DFT results

r²SCAN predicts that the (101) face of LuHfTaN4 (space group P21) has an ionization potential of 4.2 eV.
r²SCAN predicts that the (0001) face of Li3SiS (space group R-3m) has an ionization potential of 2.5 eV.
r²SCAN predicts that the (100) face of Zn3SeS2 (space group Imm2) has an ionization potential of 6.2 eV.
r²SCAN predicts that the (102) face of BaMgPF (space group P4/nmm) has an ionization potential of 3.8 eV.
r2SCAN+rVV10 gives the (111) face of MnSn3O8 (space group P21/c) an ionization potential of 7.4 eV.
r2SCAN+rVV10 gives the (11-20) face of CuPt-ordered Ga2SbAs (space group R3m) an ionization potential of 4.8 eV.
r2SCAN+rVV10 gives the (110) face of In2SbAs (space group I-42d) an ionization potential of 4.9 eV.
r²SCAN gives the (010) face of ZrGe7O16 (space group Immm) an ionization potential of 8.0 eV.